Computed values

V_O + N near the interface of a-HfO2 on a-In2O3, 5.4 Å into the amorphous HfO2 from interface 1 by r²SCAN (remark: one site in one model; a metastable level in HSE06; includes a wider rearrangement of the stack; the same calculation in HSE06 missed its lab check) => defect level (+3/+2) above EV of a-In2O3 0.80 eV, defect level (+2/+1) above EV of a-In2O3 0.74 eV